## hexagonal NiSe (10-10) surface [P63/mmc], thickness t = 12.7 Å
r²SCAN results
surface energy γ: 0.5 J m-2

## Na2TaNbO6 [R3]
GGA-PBEsol results
E_f: -2.6 eV atom⁻¹